DFT results

HSE06 run on Ba2AgAuAs2 (space group P-6m2), (11-20) surface, 6.8 Å film (remark: doubtful: it includes the strain energy of another functional's geometry) finished: specific surface energy = 0.73 J/m²
BEEF-vdW run on Sc3RhNi2 (space group P4/mmm), (110) surface, 4.4 Å film (remark: doubtful: it includes the strain energy of another functional's geometry) finished: specific surface energy = 1.35 J/m²
r²SCAN+rVV10 run on hexagonal Co2AgAl(11-20) surface (space group P-6m2), 6.7 Å thick finished: WF = 4.42 eV
r²SCAN run on hexagonal BaGa5(11-20) surface (space group P6/mmm), 9.1 Å thick (remark: doubtful) finished: density of electronic states g(E) within roughly 0.2 eV on either side of the Fermi level = 0.418 states/eV per atom
MACE-MPA-0 (machine-learned potential) run on trigonal Ta2MoSe4Te2 (space group P3m1), neutral antisite Ta on the Mo sublattice (Ta_Mo), 36-atom supercell, elemental reference states (remark: doubtful: it includes the strain energy of another functional's geometry) finished: defect formation energy = 0.42 eV
HSEsol run on rhombohedral LaH2I (space group R-3m), isolated sheet, 2-layer stack finished: calculated E_gap = 2.91 eV
PBEsol run on cubic Mn2RhGa (space group F-43m) (remark: not the ground state; doubtful) finished: density of electronic states g(E) within roughly 0.4 eV on either side of the Fermi level = 1.122 states/eV per atom, degree of spin polarisation around EF = -24.95 %
PET-OMat-S (machine-learned potential) run on orthorhombic Ba3SrNi2H8 (space group Amm2) finished: volume = 16.9 A^3/atom
PET-OMat-S (machine-learned potential) run on Ni3AuSb8 (space group R-3) finished: Voigt–Reuss–Hill shear modulus = 43.89 GPa, modulus of elasticity (Hill average) = 112.2 GPa, elastic tensor component C11 = 137.1 GPa, elastic tensor component C12 = 51.22 GPa, elastic tensor component C13 = 62.05 GPa, elastic tensor component C33 = 135.7 GPa
r²SCAN+SOC run on CsCl-type ScPt(1 1 0) surface, 11.5 Å thick finished: WF = 3.64 eV
PET-MAD-S 1.6 (machine-learned potential) run on hexagonal Pd2InSb (space group P-6m2), Bi atom occupying a Sb lattice site (Bi_Sb), 1 in every 8 substituted finished: energy of substitution = 0.43 eV
PBEsol run on rhombohedral SrPdNiZn (space group R3m) finished: formation energy per atom = -0.34 eV/atom
LC-ωPBE run on rhombohedral MgCN2 (space group R-3m), Na atom occupying a Mg lattice site (Na_Mg), 1 in every 16 substituted finished: calculated max. energy gap near EF = 6.690 eV, maximum site-projected spin moment = 0.039 Bohr magnetons
HSE06 run on Sc4TiAs5, thin (100)-oriented layer, approx. thickness: 8 Å, orientation: {310} (parent cubic basis), substitution: Hf for outermost Sc finished: WF = 3.91 eV
r²SCAN+SOC run on chalcopyrite-type ZnSnSb2, Cd atom occupying a Sn lattice site (Cd_Sn), 1 in every 8 substituted (remark: doubtful: it includes the strain energy of another functional's geometry) finished: energy of substitution = 0.49 eV
HISS run on monoclinic Sr2HfPtO6 (space group C2/m) finished: calculated max. energy gap near EF = 4.453 eV, calculated HOMO-LUMO energy gap ΔEHL = 4.453 eV